Simulation summary

WHf3Se8 [#187], with the lattice vectors of WHf3S8 / rVV10 / N(E) within ~0.4 eV of E_F 0.269 states/eV per atom
GaAl5N5Sb [#156] / PBEsol / formation energy -1.01 eV atom⁻¹
In2GeS [#166] / HSE03 / mean atomic volume 22.7 Å3/atom
In4GaAlP2As4 [#1] / r2SCAN / hole conductivity effective mass (directional harmonic mean) 0.193 m_e / maximum zone-centre vibrational frequency of the computational cell 374.8 cm⁻¹ / energy relative to the composition-weighted average of Ga5AlP2As4 and In5AlP2As4 in their R3 forms 8.438 meV per atom
LaSc2In3 [#123], with the lattice vectors of LaY2In3 / LDA / N(E) within ~0.2 eV of E_F 0.745 states/eV per atom
MoRh6Al [#123] / HSE06 / formation energy -0.53 eV atom⁻¹
1T-tin(IV) selenide [#164], under uniaxial strain of +2.25% in the [1-100] direction, other dimensions fixed / HSE12 / calculated bandgap energy 1.47 eV; vs lab value: unstrained SnSe2 (P-3m1): band gap = 1.02 eV
hexagonal Mn3Ge, (11-20) plane strained biaxially by +1.2% / r2SCAN+rVV10 / N(E) within ~0.2 eV of E_F 0.750 states/eV per atom / electron spin polarization in an energy window around E_F -33.52 % / maximum atom-resolved spin moment 3.639 μ_B; vs lab value: unstrained Mn3Ge (D0_19, P63/mmc): ordered moment = 2.4 μB (for Mn, 77 K, composition Mn3.4Ge)
Ga2AsPS6Se2 [#1] / r2SCAN / electron band mass 0.95 m_e
Sr2YAgS4 [#10] / r2SCAN / formation energy -1.97 eV atom⁻¹
Pb4CdS3Se2 [I4mm], +0.75% biaxial strain in the (110) plane / MACE-MPA-0 (machine-learned potential) / mean atomic volume 27.6 Å3/atom
LuPtP [#187], with the lattice vectors of YPtP / mBEEF / N(E) within ~0.2 eV of E_F 0.336 states/eV per atom / mean magnitude of the group velocity on the Fermi surface 6.422 10⁵ m/s
CaGeF6 [R-3m] / PBEsol / electron band mass 0.57 m_e
RhCuTe4 [#10], +1.6% strain applied along the [100] axis / r2SCAN / cell parameter a 5.499 Å / b 3.956 Å / unit-cell parameter c 7.203 Å / density 7.175 g/cm^3 / average nearest-neighbor distance ⟨d_NN⟩ 2.620 Å / min. Cu–1NN distance 2.574 Å
NaVNiAs2 [I-4m2] / N12 / formation energy -0.40 eV atom⁻¹
Cd2Zn3S3Te2 [#160] / OFR2 / calculated bandgap energy 0.00 eV